1. Al<sub>4</sub>InScN<sub>6</sub> (#8): r2SCAN meta-GGA (remark: doubtful: it includes the strain energy of another functional's geometry) energy of mixing from InAl2N3 and ScAl2N3 in the Cm structure -0.533 meV/atom